Calculated properties

According to r2SCAN+rVV10, a cubic Sr<sub>3</sub>SnO(110)/fcc Cu(100) stack, lattice match 3 has a work of separation of 1.09 J/m², a shortest distance across of 2.61 Å and a contact potential of -2.75 eV.
At the r2SCAN+rVV10 level, an anti-ThCr2Si2-type La<sub>2</sub>BiO<sub>2</sub>(103)/TiSi<sub>2</sub>(001) (Fddd) stack, lattice match 4 shows a work of separation of 1.58 J/m², a shortest distance across of 1.93 Å and a contact potential of -0.0514 eV.